{"compound": "a-InGaZnO4 (cooling rate 270 K/ps)", "system": "In atom (bonded to 6 O; 3.48 Å from the defect) at interstitial H (charge +1; as a hydroxyl; nearest metals Zn at 2.6 Å, Ga at 2.7 Å, In at 2.7 Å, Zn at 2.7 Å and Zn at 2.8 Å)", "method": "r²SCAN", "remark": "such values missed their lab check, which had only other elements; a learned potential made the glass", "C_Q (e²qQ/h) of ¹¹⁵In [MHz]": 156, "η (EFG)": 0.18}